First-principles data

Pb3GeSSeTe2 (Pmm2) was studied in rev-vdW-DF2 (remark: doubtful: it includes the strain energy of another functional's geometry), where its energy of mixing from Pb4SSeTe2 and Ge4SSeTe2 in the Pmm2 structure equals 7.398 meV/atom. Within PW91, Sb on the Si site in Co4SiGe3 (R3) (1 in 4) (remark: doubtful: it includes the strain energy of another functional's geometry) is found to have a substitution energy of 1.84 eV. A sheet of BiSbSeTe2 (Pm) (1 layer) was studied in r²SCAN+D3(BJ), where its formation energy equals -0.19 eV per atom. A two-dimensional (2D) nanosheet of WTaTe4 was studied in LDA+SOC, where its work function equals 5.11 eV. Within AM05, S substituting for N in Hf2CN (P4/mmm) (12.5% S) is found to have a density of states within about 0.4 eV of the Fermi level of 0.222 states/eV per atom. Within LDA, Zn2SSe(11-20) (R3m) (5.8 Å film) is found to have an ionization potential of 5.86 eV. Within PBEsol, cubic TiSrO3 is found to have a calculated widest gap near the Fermi level of 1.850 eV and a calculated gap between filled and empty levels of 1.850 eV. As measured, it has a band gap of 3.2 eV (298 K). A neutral interstitial C atom in AlB2-type YB2 (under -1% of biaxial strain in the (0001) plane, 36-atom cell, Y-rich) was studied in PET-OMat-S (machine-learned potential), where its formation energy equals 1.14 eV. Hf3SSe3Te2 (Cm) was studied in r²SCAN+D3(BJ), where its mean spacing of the layers equals 6.407 Å. Within WC, delta-TiH2(110) (Fm-3m) (13.9 Å film) is found to have a density of states within about 0.2 eV of the Fermi level of 0.539 states/eV per atom. A two-dimensional (2D) nanosheet of TiPbBr6 (R3) (1 layer) was studied in LDA, where its cleavage energy equals 0.20 J/m². Sn3Ge5 (P-43m) was studied in PBEsol, where its lattice constant a equals 6.005 Å.